1. ordered In0.4Al0.6P in I-4m2, substitutional Sn on the P site (SnP) (next to 4 In), sublattice concentration 1/25: DFT-LDA (remark: doubtful: it includes the strain energy of another functional's geometry) ΔE_sub 2.03 eV
2. ScZrRuIr intermetallic in F-43m, substitutional W on the Sc site (WSc), sublattice concentration 1/8: BLYP (remark: doubtful: it includes the strain energy of another functional's geometry) ΔE_sub 3.29 eV
3. Ti3Ir4In intermetallic in P4/mmm, substitutional Ge on the In site (GeIn), sublattice concentration 1/4: DFT (PBEsol) ΔE_sub -0.41 eV
4. lanthanum indium nitride (La9In3N2) in P-3m1, substitutional C on the N site (CN), sublattice concentration 1/4: DFT-LDA (remark: doubtful: it includes the strain energy of another functional's geometry) ΔE_sub 3.23 eV
5. Pb6STe5 in P-3m1, substitutional Bi on the Pb site (BiPb) (site 2 of 3), sublattice concentration 1/24: optB86b-vdW (remark: doubtful: it includes the strain energy of another functional's geometry) ΔE_sub 0.77 eV
6. Sr2AuAl7 intermetallic in P4mm, substitutional Ga on the Al site (GaAl) (site 1 of 5), sublattice concentration 1/28: r2SCAN meta-GGA ΔE_sub -0.33 eV
7. Ti5Se4 in I4/m, Y substituting for Ti (12-fold site), 1 in 15: DFT-LDA (remark: doubtful: it includes the strain energy of another functional's geometry) ΔE_sub 1.55 eV
8. HP3-SiS2, substitutional Cu on the Si site (CuSi), sublattice concentration 1/8: r2SCAN meta-GGA ΔE_sub 4.16 eV